DFT results

| formula | space group | system | lab value | functional | remark | result |
|---|---|---|---|---|---|---|
| CuInSiS4 | I-4 | - | - | DD-r²SCANH with spin-orbit coupling | - | difference between the lowest direct and fundamental band gaps (E_dir − Eg) in DD-r2SCANH 0.05 eV |
| Sc4Ga2O | I4/mmm | temperature: 300 | - | Boltzmann equation in PET-OMat, on a structure that the potential relaxed and DFT didn't | without scattering by electrons; metallic, and in good metals electrons carry most of the heat; the lattice part leaves out scattering by electrons, so may be too high | directionally averaged lattice contribution to the thermal conductivity at 300 K (MLFF + BTE) 4.83 W/m·K; phonon thermal conductivity in the direction of highest conductivity at 300 K from Boltzmann transport calculations with an ML potential 6.32 W/m·K; Boltzmann-transport lattice thermal conductivity κl along the poorest-conducting direction at 300 K from a machine-learned force field 1.87 W/m·K; lattice thermal conductivity anisotropy ratio κ_max/κ_min at 300 K (BTE, machine-learned potential) 3.39; average isotopically pure lattice thermal conductivity at 300 K (BTE, machine-learning potential) 4.87 W/m·K; 300 K lattice thermal conductivity (LTC) along a from the Peierls–Boltzmann equation using a machine-learned potential 6.32 W/m·K |
| pyrochlore Y2Ge2O7 | Fd-3m | temperature: 300, grain: 20, mass of: O, mass: 16.5 | - | Boltzmann equation in the hybrid HSE06, with O's mass set to 16.5 | - | wave-like tunneling fraction of κL at 300 K from the HSE06 Boltzmann transport equation with one element's atomic mass altered 10.21 %; HSE06-BTE ratio of four-phonon to total scattering for heat-conducting modes at T = 300 K, with the mass of one atomic species altered 11.0 %; Λ50% of κL accumulation (300 K, BTE, HSE06, one element's mass changed) 36.8 nm; a-axis lattice thermal conductivity at 300 K (BTE, HSE06, atomic mass of one element modified) 6.01 W/m·K; lattice thermal conductivity along the b axis at 300 K from the Boltzmann transport equation in HSE06 with the atomic mass of one element changed 6.01 W/m·K; κ_lat,c (300 K, BTE, HSE06, mass substitution on one element) 6.01 W/m·K |
| tin difluoride | P41212 | - | SnF2 (C2/c): density 4.85 g/cm³ (293 K) | HSE06 hybrid DFT | - | theoretical direct gap Eg^dir 4.92 eV; theoretical band gap including spin-orbit coupling 4.24 eV; ρ 4.29 g/cm3; energy above the convex hull of competing phases -16 meV/atom |
| BaZnSn3 | I4mm | - | - | r2SCAN meta-GGA | - | net spin moment 0.00 Bohr magnetons per atom |
| Y2BeO4 | Pnma | - | - | r2SCAN meta-GGA | - | ρ 4.58 g/cm3; energy above the convex hull of competing phases 29 meV/atom; E_coh per atom 6.93 eV atom⁻¹ |
| Ruddlesden-Popper Ba2ZrO4 | - | - | - | r²SCAN+rVV10 | - | ρ 6.08 g/cm3; energy above the convex hull of competing phases -8 meV/atom; E_coh per atom 6.57 eV atom⁻¹ |
| SnIrSe | P21/c | - | - | G0W0 from r²SCAN (with r²SCAN's spin-orbit coupling added) | - | theoretical Eg^dir (G0W0+SOC) 1.10 eV; theoretical offset of the smallest direct gap above the band gap in G0W0 with SOC 0.26 eV |